When the (11-1) Y2Ru2Al surface (#15) is calculated with RPBE, the adsorption energy of N by RPBE is -0.86 eV.
When the (101) surface of LaCu (Pnma) is calculated with RPBE, the adsorption energy of N by RPBE is -1.98 eV.